First-principles data

- BeAu₂SiSe₄ (space group I4̄2m, No. 121): DFT-r2SCAN (remark: doubtful: the gap is so narrow that the bands may be inverted) mean electron effective mass 0.06 electron masses
- InAl₄AsSb₄ (space group R3m, No. 160): DFT-r2SCAN mean electron effective mass 0.10 electron masses
- WMo₃Te₈ (space group Imm2, No. 44): r2SCAN+SOC (remark: doubtful) mean electron effective mass 0.51 electron masses
- Cu3AgBr4 (space group P-43m): DFT-r2SCAN mean electron effective mass 0.19 electron masses
- RbMg₄P₃ (space group P4/mmm, No. 123): TASK mean electron effective mass 0.41 electron masses
- MgCdZn₃O₅ (space group Imm2, No. 44): HISS mean electron effective mass 0.32 electron masses
- Pb₂SnS₂Te (space group P3̄m1, No. 164): SCAN (remark: doubtful) mean electron effective mass 0.13 electron masses
- BeZn₄Se₄Te (space group Cm, No. 8): DFT-HSE06 mean electron effective mass 0.15 electron masses
- NaBaBi (space group F4̄3m, No. 216): vdW-DF-C09 mean electron effective mass 0.15 electron masses
- Li3SbSe2Te2 (space group Cmm2): HISS mean electron effective mass 0.48 electron masses
- NaInH₄ (space group Cmcm, No. 63): DFT-r2SCAN mean electron effective mass 0.62 electron masses
- InGaAlAs3 (space group P3m1): PBEsol+D3(BJ) mean electron effective mass 0.04 electron masses
- Ag₄LiI₅ (space group R3̄m, No. 166): DFT-r2SCAN mean electron effective mass 0.34 electron masses
- Ag₂LiGaF₆ (space group Fm3̄m, No. 225): rev-vdW-DF2 mean electron effective mass 0.45 electron masses
- GaAl₃As₃Sb (space group R3m, No. 160): DFT-r2SCAN mean electron effective mass 0.15 electron masses
- Tl3VSe3S (space group R3m): DFT-r2SCAN (remark: doubtful) mean electron effective mass 1.42 electron masses
- BaSrAsBr (space group R3m, No. 160): DFT (LDA) mean electron effective mass 0.54 electron masses
- K2RbYI6 (space group R3): DFT-PBEsol (remark: doubtful: two programs disagree under PBEsol) mean electron effective mass 3.34 electron masses
- KRb₂CuO₂ (space group I4/mmm, No. 139): DFT-r2SCAN mean electron effective mass 1.15 electron masses
- Cu2AlBSe4 (space group I-4): DFT (LDA) mean electron effective mass 0.13 electron masses
- MgY₂Te₄ (space group R3̄m, No. 166): rVV10 mean electron effective mass 0.39 electron masses
- HgZn₃STe₃ (space group Amm2, No. 38): DFT-HSE06 mean electron effective mass 0.11 electron masses
- ZnGa2GeO6 (space group P-3m1): HLE17 (remark: doubtful: the gap is so narrow that the bands may be inverted) mean electron effective mass 0.43 electron masses
- CsKS (space group P4/nmm): MVS mean electron effective mass 0.34 electron masses